We ran r2SCAN on BaSrB2O5 [P-1] and found that its total magnetic moment per atom is 0.00 μB per atom.

We ran r2SCAN on AuLaGe [I41md] and found that its formation energy is -0.94 eV/atom.

We ran r2SCAN on NiYLaO4 [Cmc21] and found that its crystal density is 6.45 g/cm3, its decomposition energy (negative if stable) is 78 meV atom⁻¹ and its cohesive energy is 6.39 eV/atom.

We ran r2SCAN+rVV10 on Th3Bi4O11I2 [Cm] and found that its formation energy is -2.54 eV/atom.